DFT results

Compound, Space group, Method, Electron MFP at room temperature [nm]
MoNiP2, P63/mmc, "phonons alone in PBEsol, at 300 K", 11.2